Calculated properties

* ordered Ge0.5Si0.5Te [R3m]: DFT-HSE06 theoretical direct gap E_g^dir 0.82 eV
* BaAgScSeS2 [P21/m]: DFT-r2SCAN theoretical density 4.99 g/cm3, energy relative to the most stable decomposition products 20 meV/atom, cohesive energy per atom 4.66 eV/atom